Within HSEsol, the (100) ordered In0.8Ga0.2P0.6As0.4 surface (Imm2) (4.1 Å thick film) is found to have a theoretical minimum direct band gap of 2.305 eV.
Ge4SSe3 (P21/m) was studied in r2SCAN+rVV10, where its formation enthalpy equals -0.2 eV per atom.